{"formula": "AlCdZr4C2", "sg": "P-6m2, #187", "xc": "MS2", "mean density of states in a window of roughly ±0.2 eV centred on EF [states/eV per atom]": 0.552}
{"formula": "Pd3PtGe4", "sg": "Pm, #6", "xc": "rSCAN", "mean density of states in a window of roughly ±0.2 eV centred on EF [states/eV per atom]": 0.274}
{"formula": "tantalum(IV) telluride (TaTe2)", "sg": "P6_3/mmc, #194", "xc": "rev-vdW-DF2", "mean density of states in a window of roughly ±0.2 eV centred on EF [states/eV per atom]": 0.954}
{"formula": "TiLi5NAs2", "sg": "P4/mmm, #123", "xc": "DFT (LDA)", "mean density of states in a window of roughly ±0.2 eV centred on EF [states/eV per atom]": 0.160}
{"formula": "manganese aluminum (MnAl)", "sg": "Pm-3m, #221", "case": "+1.5% shear, axes [110] and [001]", "measured": "unstrained MnAl (τ, P4/mmm): ordered moment 1.94 μB (for Mn)", "xc": "DFT-PBEsol", "mean density of states in a window of roughly ±0.2 eV centred on EF [states/eV per atom]": 0.995, "⟨vF⟩ [10⁵ m/s]": 2.636, "spin polarisation in the vicinity of the Fermi level [%]": -82.09, "largest on-site spin moment [μB]": 1.811, "ΔE vs. the undeformed cell [meV/atom]": 0.952, "shearing stress (τ) [GPa]": 1.639}
{"formula": "La2PtAu", "sg": "Amm2", "case": "+1.2% shear strain between [010] and [100]", "xc": "DFT-PBEsol", "mean density of states in a window of roughly ±0.2 eV centred on EF [states/eV per atom]": 0.816, "ΔE vs. the undeformed cell [meV/atom]": 0.356, "shearing stress (τ) [GPa]": 0.372}
{"formula": "NiAgMn6", "sg": "P4/mmm, #123", "xc": "DFT-r2SCAN", "remark": "doubtful", "mean density of states in a window of roughly ±0.2 eV centred on EF [states/eV per atom]": 0.631, "spin polarisation in the vicinity of the Fermi level [%]": -16.39, "largest on-site spin moment [μB]": 3.368}
{"formula": "NbW5", "sg": "Cmmm, #65", "xc": "DFT-r2SCAN", "mean density of states in a window of roughly ±0.2 eV centred on EF [states/eV per atom]": 0.383}
{"formula": "WGeSi", "sg": "I4mm, #107", "case": "at a pressure of 3 GPa", "xc": "DFT-r2SCAN", "mean density of states in a window of roughly ±0.2 eV centred on EF [states/eV per atom]": 0.098}
{"formula": "Ru3LuB2", "sg": "P6/mmm, #191", "case": "-1.5% isotropic strain within the (0001) plane", "xc": "DFT-r2SCAN", "mean density of states in a window of roughly ±0.2 eV centred on EF [states/eV per atom]": 0.585, "ΔE vs. the undeformed cell [meV/atom]": 9.464, "average of the two in-plane principal stresses (tension taken as positive) [GPa]": -7.800}
{"formula": "PbHgSSe", "sg": "Pmm2", "case": "at 4.5 GPa", "xc": "DFT-PBEsol", "mean density of states in a window of roughly ±0.2 eV centred on EF [states/eV per atom]": 0.219, "⟨vF⟩ [10⁵ m/s]": 7.913}
{"formula": "TaTiGe2Si2", "sg": "C2, #5", "xc": "DFT-PBE", "mean density of states in a window of roughly ±0.2 eV centred on EF [states/eV per atom]": 0.304}
{"formula": "Hg3SeTe2", "sg": "P-3m1, #164", "case": "fixed Pb3SeTe2 cell", "xc": "DFT-PBEsol", "remark": "doubtful", "mean density of states in a window of roughly ±0.2 eV centred on EF [states/eV per atom]": 0.673}
{"formula": "MoW", "sg": "Cmmm, #65", "xc": "DFT-PBEsol", "mean density of states in a window of roughly ±0.2 eV centred on EF [states/eV per atom]": 0.547, "⟨vF⟩ [10⁵ m/s]": 7.612}
{"formula": "Ti2ZrMoSi4", "sg": "Pm", "xc": "RPBE", "mean density of states in a window of roughly ±0.2 eV centred on EF [states/eV per atom]": 0.563}
{"formula": "rock-salt carborundum", "sg": "Fm-3m, #225", "xc": "PBEsol+D3", "mean density of states in a window of roughly ±0.2 eV centred on EF [states/eV per atom]": 0.138}
{"formula": "L10 PdMn", "xc": "DFT-r2SCAN", "remark": "not the ground state; doubtful", "mean density of states in a window of roughly ±0.2 eV centred on EF [states/eV per atom]": 0.274}
{"formula": "1T-chromium diselenide", "case": "+0.75% isotropic strain within the (0001) plane", "xc": "DFT (LDA)", "mean density of states in a window of roughly ±0.2 eV centred on EF [states/eV per atom]": 0.636, "⟨vF⟩ [10⁵ m/s]": 3.306, "spin polarisation in the vicinity of the Fermi level [%]": 75.82, "largest on-site spin moment [μB]": 2.301, "ΔE vs. the undeformed cell [meV/atom]": 0.843, "average of the two in-plane principal stresses (tension taken as positive) [GPa]": 1.026}
{"formula": "PtRu2", "sg": "C2/m, #12", "xc": "DFT-r2SCAN", "mean density of states in a window of roughly ±0.2 eV centred on EF [states/eV per atom]": 0.917}
{"formula": "titanium monosulphide (TiS)", "sg": "P6_3/mmc, #194", "case": "uniaxially strained by -0.8% along [0001]", "xc": "DFT (LDA)", "mean density of states in a window of roughly ±0.2 eV centred on EF [states/eV per atom]": 0.593}
{"formula": "ScNi", "sg": "Pm-3m, #221", "xc": "WC", "remark": "doubtful: the k-mesh, or the interpolation on it, may be too coarse", "mean density of states in a window of roughly ±0.2 eV centred on EF [states/eV per atom]": 0.657}
{"formula": "TiZr2HfN4", "sg": "Pmm2, #25", "xc": "DFT-PBE", "mean density of states in a window of roughly ±0.2 eV centred on EF [states/eV per atom]": 0.295}
{"formula": "RuSi2", "sg": "Fm-3m, #225", "case": "fixed CoSi2 cell", "xc": "DFT-PBE", "mean density of states in a window of roughly ±0.2 eV centred on EF [states/eV per atom]": 0.577, "⟨vF⟩ [10⁵ m/s]": 6.543}
{"formula": "CoIr2Ru2", "sg": "R3m, #160", "case": "+4.5% [0001] uniaxial strain, lateral dimensions fixed", "xc": "BLYP", "mean density of states in a window of roughly ±0.2 eV centred on EF [states/eV per atom]": 1.178, "spin polarisation in the vicinity of the Fermi level [%]": -11.95, "largest on-site spin moment [μB]": 1.510}
{"formula": "CoRh", "sg": "P-6m2, #187", "xc": "rSCAN", "mean density of states in a window of roughly ±0.2 eV centred on EF [states/eV per atom]": 0.821, "⟨vF⟩ [10⁵ m/s]": 4.476, "spin polarisation in the vicinity of the Fermi level [%]": -48.88, "largest on-site spin moment [μB]": 2.167}
{"formula": "distrontium rhodate (Sr2RhO4)", "sg": "I4/mmm, #139", "xc": "DFT (LDA)", "mean density of states in a window of roughly ±0.2 eV centred on EF [states/eV per atom]": 0.696, "largest on-site spin moment [μB]": 0.000, "spin polarisation in the vicinity of the Fermi level [%]": -6.01}
{"formula": "LiCuInS3", "sg": "Imm2", "xc": "DFT-PBE", "mean density of states in a window of roughly ±0.2 eV centred on EF [states/eV per atom]": 0.415}
{"formula": "ZrNbO4", "sg": "P-4m2, #115", "xc": "DFT-PBE", "mean density of states in a window of roughly ±0.2 eV centred on EF [states/eV per atom]": 0.652}
{"formula": "Zr2Zn", "sg": "I4/mmm, #139", "xc": "DFT (LDA)", "mean density of states in a window of roughly ±0.2 eV centred on EF [states/eV per atom]": 1.118, "⟨vF⟩ [10⁵ m/s]": 3.212}
{"formula": "NiPt2CoSi4", "sg": "Pm, #6", "case": "+0.5% isotropic strain within the (001) plane", "xc": "DFT-PBEsol", "mean density of states in a window of roughly ±0.2 eV centred on EF [states/eV per atom]": 0.255, "ΔE vs. the undeformed cell [meV/atom]": 0.705, "average of the two in-plane principal stresses (tension taken as positive) [GPa]": 1.662}
{"formula": "BaFe2PAs", "sg": "I4mm", "case": "+3% biaxial strain in the (110) plane", "xc": "SCAN", "mean density of states in a window of roughly ±0.2 eV centred on EF [states/eV per atom]": 0.564, "ΔE vs. the undeformed cell [meV/atom]": 18.21, "average of the two in-plane principal stresses (tension taken as positive) [GPa]": 5.129}
{"formula": "NiPt2Ru", "sg": "P4/mmm, #123", "case": "uniaxially strained by -1.2% along [110]", "xc": "SCAN", "mean density of states in a window of roughly ±0.2 eV centred on EF [states/eV per atom]": 1.332, "ΔE vs. the undeformed cell [meV/atom]": 2.875, "σ_uniaxial (tensile > 0) [GPa]": -5.718}